{"compound": "a single H adatom on W(211)", "method": "transition-state theory on RPBE with PBEsol's prefactor", "remark": "the same calculation in r2SCAN+rVV10 missed its lab check on barriers", "rate constant k_hop(25 °C) per path, easiest direction [s⁻¹]": 260, "rate constant k_hop(100 °C) per path, easiest direction [s⁻¹]": 38000, "rate constant k_hop(250 °C) per path, easiest direction [s⁻¹]": 1.1e+07, "rate constant k_hop(400 °C) per path, easiest direction [s⁻¹]": 2.8e+08}
{"compound": "a single W adatom on Ta(110) with Pb in a quarter of its top layer", "method": "transition-state theory on RPBE with r²SCAN+rVV10's prefactor", "remark": "not checked against measurements; the adatom is metastable, as it's lower once it enters or rearranges the surface; the added element's arrangement is assumed", "rate constant k_hop(25 °C) per path, easiest direction [s⁻¹]": 1.4e-12, "rate constant k_hop(100 °C) per path, easiest direction [s⁻¹]": 1.1e-07, "rate constant k_hop(250 °C) per path, easiest direction [s⁻¹]": 0.038, "rate constant k_hop(400 °C) per path, easiest direction [s⁻¹]": 46}